Computed values

Formula, Space group, Case, Theory, Remark, Defect formation energy [eV]
monoclinic ordered Ta0.6Nb0.4C, #12, "neutral point defect Ta_{Nb}, 30-atom supercell, referenced to the pure elements", PBEsol, -, 0.0
Pb3ZrTi2O9, P4mm, "neutral Pb vacancy (site 3 of 3), 30-atom cell, from the pure elements", PBE, doubtful: it includes the strain energy of another functional's geometry, 4.7
MgGeN2, P3m1, "neutral N vacancy (next to 3 Ge and 1 Mg), under +2% of biaxial strain in the (0001) plane (on the ordered crystal's own axes), 36-atom cell, from the pure elements", PBEsol, -, 2.3
tetragonal Zn3SeTe2, #119, "neutral point defect Vac_{Te}, 30-atom supercell, referenced to the pure elements", PBEsol, -, 2.9